DFT results

crystal  space group  case  functional  remark  most negative thermodynamically stable charge state [e]
monoclinic HfO2  P21/c  Sc on Hf's site next to Y on Hf's site  HSE06  shallow levels aren't counted  -2
theta-Al2O3  -  Mg_Al–N_O complex  HSE06  shallow levels aren't counted  -2
beta-Ga2O3  C2/m  Li_Ga–Li_Ga complex  HSE06  Li_Ga–Li_Ga(-4) may not be converged; shallow levels aren't counted  -4